Computed values

An atomically thin sheet of Br1 Cl3 N4 Zr4 was studied in PBEsol, where its average nearest-neighbor distance equals 2.298 angstrom, its vertical height h between the lowest and highest atoms equals 5.774 angstrom, its lattice parameter along the a axis equals 7.055 angstrom, its cell length b equals 8.224 angstrom and its mean Zr-site bond distance (CN = 4) equals 2.133 angstrom.

Within PBE, Nb1 O8 Ru2 W1 (P2/m, No. 10) (under biaxial strain of +1.6% in the (100) plane) is found to have a density of states within about 0.4 eV of the Fermi energy of 0.610 states/eV per atom, a strain-induced change in total energy of 2.993 meV/atom and an average in-plane stress (tensile positive) of 2.406 GPa.

In the lab, Al0.5In0.5N (alloy, wurtzite, P63mc) shows an optical gap of 2.56 eV (film, sputtered on sapphire, degenerate n-type 10^20-10^21 cm-3, Burstein-Moss shifted). Within GW (G0W0@PBE), InAlN2 (P3m1) (+1.5% uniaxial strain along [0001]) is found to have a computed energy gap of 1.5 eV.

Within rev-vdW-DF2, Cd2 O4 Sn1 Zn1 (I4mm, No. 107) (using the ZnSnGe2O4 cell parameters) is found to have an average nearest-neighbor distance of 2.060 angstrom and a mean Cd-site bond distance (CN = 4) of 2.224 angstrom.

Within PBEsol, Au1 In4 (Ccce, No. 68) is found to have an enthalpy of formation of -0.1 eV atom⁻¹.

Au1 C2 Fe1 O6 (R-3, No. 148) was studied in WC (remark: not the ground state; doubtful: so small a gap may close between the k-points), where its computed energy gap equals 0.0 eV.

Within optB88-vdW, B3 hafnium nitride (remark: without LO-TO splitting) is found to have a maximum zone-center phonon frequency (no LO-TO splitting) of 497 cm⁻¹.

Within MACE-MPA-0 (machine-learned potential), Ge3 Ni3 Pd1 Si1 (Pm, No. 6) is found to have a lowest ω_opt(Γ) (< 0 if imaginary) of 94.53 cm⁻¹.

Within LDA, epsilon-titanium hydride (under biaxial strain of +1.6% in the (001) plane) is found to have a density of states within about 0.2 eV of the Fermi energy of 0.323 states/eV per atom and a mean Fermi velocity ⟨vF⟩ of 2.832 10⁵ m/s.

ordered NiSi0.25Ge0.75 (Pm, No. 6) (at 1.5 GPa) was studied in PBEsol, where its density of states within about 0.2 eV of the Fermi energy equals 0.291 states/eV per atom.

Within PET-OMAD-S (machine-learned potential), Ga1 Hg1 In1 Te4 (I-4, No. 82) (under biaxial strain of +0.75% in the (001) plane) is found to have a strain-induced change in total energy of 0.294 meV/atom and an average in-plane stress (tensile positive) of 0.191 GPa.

C3 Ge2 Si4 Zr1 (R3m, No. 160) was studied in PBEsol, where its V/N equals 14 Å³/atom.